{"formula": "ScY₂", "sg": "Cmcm", "xc": "DFT-r2SCAN", "volume [Å³/atom]": 30.4}